| crystal | symmetry | system | theory | remark | result | observed |
|---|---|---|---|---|---|---|
| tetragonal Pt3Al | P4/mbm, tetragonal | Li-on-Al substitution (LiAl), 1 in 8 | SG4 | - | mean density of states in a window of roughly ±0.4 eV centred on E_F 0.592 states/eV per atom | - |
| Al3B5N5P3 | Cm, monoclinic | - | r2SCAN+D3(BJ) | - | mean layer spacing 11.32 Å | - |
| PbSe | P63/mmc | (10-10) surface, 7.3 Å film | hybrid DFT (HSE06) | - | E_vac − E_CBM 4.07 eV | PbSe (Fm-3m): electron affinity = 4.2 eV |
| BaBi2As | C2/m, monoclinic | - | MACE-MPA-0 (machine-learned potential) | - | polycrystalline shear wave velocity 1.138 km/s; Debye temperature (elastic) 115.9 K | - |
| V9Ir | C2/m, monoclinic | - | MACE-MPA-0 (machine-learned potential) | - | minimum optical phonon frequency ω_min at the Γ point (imaginary modes negative) 125.3 cm^-1 | - |
| Y2IrSi2 | P4/mbm, tetragonal | - | r2SCAN+SOC | - | mean density of states in a window of roughly ±0.2 eV centred on E_F 0.477 states/eV per atom | - |
| Nb3W9S17ClTe6 | P31m | - | rVV10 | - | mean density of states in a window of roughly ±0.4 eV centred on E_F 0.252 states/eV per atom | - |
| Hf2TiSe4Te2 | C2/m, monoclinic | - | rev-vdW-DF2 | doubtful | mean density of states in a window of roughly ±0.4 eV centred on E_F 0.318 states/eV per atom | - |
| ordered SnSe1.5Te0.5 | Pm, monoclinic | 2D slab, 1 layer | r2SCAN+D3(BJ)-ATM+SOC | - | theoretical minimum direct band gap 0.325 eV | - |
| Fe6ZrGe4 (0001) surface | R-3m, rhombohedral | 6.6 Å film | SOGGA | not the ground state | theoretical band gap E_g 0.00 eV | - |
| ZrNbW4 | F-43m, cubic | neutral Nb-on-W antisite (NbW), 24-atom cell | DFT (LDA) | - | mean density of states in a window of roughly ±0.4 eV centred on E_F 0.574 states/eV per atom | - |
| LaAuS2 (001) surface | Pmma, orthorhombic | 17.3 Å film | DFT (r2SCAN) | - | E_vac − E_CBM 3.86 eV | - |
| Fe4CoPt2Ni (110) surface | P4mm, tetragonal | 5.7 Å film | DFT (r2SCAN) | - | average nearest-neighbor distance 2.484 Å; z_max − z_min of the slab's atomic positions 4.249 Å; minimum interatomic distance 2.334 Å | - |
| Ba2Nb5O9 | P4/mmm | Sc substituting for Ba, 1 in 4 | DFT (r2SCAN) | - | mean density of states in a window of roughly ±0.4 eV centred on E_F 0.206 states/eV per atom | - |
| SnGeSi4N8 | Pm | - | DFT (r2SCAN) | - | ΔE_mix vs. Pm SnSi2N4 and Pm GeSi2N4 13.82 meV per atom | - |
| AuCu3Sn2Bi2 | P3m1, trigonal | - | DFT-PBEsol | - | C33 145.4 GPa; C44 38.30 GPa; Poisson's ratio (Voigt–Reuss–Hill average) 0.352; polycrystalline P-wave velocity 3.473 km/s; polycrystalline shear wave velocity 1.659 km/s; Debye temperature (elastic) 202.5 K | - |